Simulation summary

Formula & Space group & System & Theory & Electronic DOS in a window of about ±0.2 eV centered on the Fermi energy [states/eV per atom] \\
\hline
ZrPd2Si2 & Cmc21 & (010) surface, 16.8 Å film & rev-vdW-DF2 & 0.487 \\
YRu2 & P63/mmc & (10-10) surface, 4.5 Å film & MS1 & 1.214 \\